DFT results

We ran GGA-PBEsol on As2Ni4Sb2Zr3 (I-42m, tetragonal) and found that its volume is 18.4 Å³/atom.
When AuBiIn (R-3m, rhombohedral) is calculated with r²SCAN (remark: doubtful: it includes the strain energy of another functional's geometry), the formation energy is -0.15 eV/atom.
We ran vdW-DF3-opt2 on V6Te3Se (Amm2) and found that its theoretical band gap is 0.00 eV.
When neutral antisite Ni on the Si sublattice in NiSi2 (I4/mmm, tetragonal) (24-atom simulation cell, -0.75% equibiaxial strain parallel to (001)) is calculated with LDA, the density of states within about 0.4 eV of the Fermi level is 0.310 states/eV per atom.
When an isolated sheet of Br2FY is calculated with HSE, the electron affinity is 3.25 eV.
When a Pb-on-Sn substitution in Ag4LaSn (F-43m, cubic) (x_Pb = 25%) is calculated with HSE, the density of states within about 0.4 eV of the Fermi level is 0.385 states/eV per atom.
We ran GGA-PBEsol on CoNbRu(10-10) (P63/mmc, hexagonal) (thickness t = 14.5 Å) and found that its work function is 4.04 eV.
We ran mBEEF on Al3N8Sc4Y (R3m, rhombohedral) (remark: doubtful: it includes the strain energy of another functional's geometry) and found that its formation energy is -1.68 eV/atom.